Computed values

zinc-blende BP, uniaxial strain ∥ [111]: -2.4% / GFN1-xTB (tight binding) / E_strained − E_unstrained 7.997 meV/atom / axial stress under uniaxial loading (tensile positive) -9.031 GPa
rhombohedral AlBAs₂ in R3m, no. 160, -2.25% biaxial (0001) strain at constant perpendicular cell length / PET-OMAD-S (machine-learned potential) / E_strained − E_unstrained 11.58 meV/atom / mean in-plane normal stress in the tension-positive convention -4.731 GPa
tetragonal K₂PdBr₄ in P4/mmm, no. 123, uniaxial strain ∥ [001]: +1% / LDA / E_strained − E_unstrained 0.217 meV/atom / axial stress under uniaxial loading (tensile positive) 0.221 GPa
BN in P-6m2, -1.5% biaxial strain in the (0001) plane / LDA / E_strained − E_unstrained 15.11 meV/atom / mean in-plane normal stress in the tension-positive convention -18.76 GPa